Computed values

When SnZrHfGeO₈ in Pmmm is calculated with DFT-PBEsol, the electron band mass is 0.34 m_0. When the (100) surface of Sr2ZrTiO6 in I4/m (5.6 Å film) is calculated with r2SCAN+D3(BJ)-ATM, the EA is 1.59 eV. We ran HSE06@PBE on a two-dimensional (2D) nanosheet of W₃S₄Se₂ in Cm (2 ML) (remark: doubtful) and found that its EA is 3.09 eV. When the As_Si defect (site 5 of 7) in W₂Ta₂GeSi₇ in Cm (dopant: As, 14.3%) is calculated with DFT-PBEsol, the density of states N(E) averaged over approximately EF ± 0.4 eV is 0.269 states/eV per atom.